DFT results

Calculations on ordered BaSi0.75Ge0.25O3 (P1) with GGA-PBEsol yield an average nearest-neighbor distance around Ge (CN = 4) of 1.768 Å. With r²SCAN, we obtain for ordered Sn0.25Ge0.75S2 (C2) an average nearest-neighbor distance around Ge (CN = 4) of 2.227 Å and an average nearest-neighbor distance around Sn (CN = 4) of 2.415 Å. Calculations on Sn5GeAs6 (Cm) with r2SCAN+D3(BJ) yield an average nearest-neighbor distance around Ge (CN = 4) of 2.542 Å and an average nearest-neighbor distance around Sn (CN = 4) of 2.680 Å. With r²SCAN, we obtain for ordered PtSi1.5Ge0.5 (Pm) an average nearest-neighbor distance around Ge (CN = 4) of 2.525 Å and an average nearest-neighbor distance around Si (CN = 4) of 2.443 Å. With r²SCAN, we obtain for ordered ZnSi0.75Ge0.25N2 (P1) an average nearest-neighbor distance around Ge (CN = 4) of 1.849 Å. Calculations on ordered Si0.625Ge0.375 (P1) with r²SCAN yield an average nearest-neighbor distance around Ge (CN = 4) of 2.434 Å. With r²SCAN, we obtain for ordered Ge0.25Si0.75 (P2/m) an average nearest-neighbor distance around Ge (CN = 4) of 2.404 Å. With r²SCAN, we obtain for Pb3Si4Ge (Pm) an average nearest-neighbor distance around Ge (CN = 4) of 2.524 Å and an average nearest-neighbor distance around Si (CN = 4) of 2.525 Å. With r2SCAN+D3(BJ), we obtain for ordered Si0.25Ge0.75TeI (P1) an average nearest-neighbor distance around Ge (CN = 4) of 2.542 Å. With r2SCAN+D3(BJ), we obtain for ordered Si0.75Ge0.25SSe (P1) an average nearest-neighbor distance around Ge (CN = 4) of 2.294 Å. Calculations on SnGe2As3 (Cm) with r2SCAN+D3(BJ) yield an average nearest-neighbor distance around Ge (CN = 4) of 2.493 Å and an average nearest-neighbor distance around Sn (CN = 4) of 2.623 Å. With r²SCAN, we obtain for ordered Cu2Si0.5Ge0.5Se3 (Cm) an average nearest-neighbor distance around Ge (CN = 4) of 2.452 Å and an average nearest-neighbor distance around Si (CN = 4) of 2.333 Å.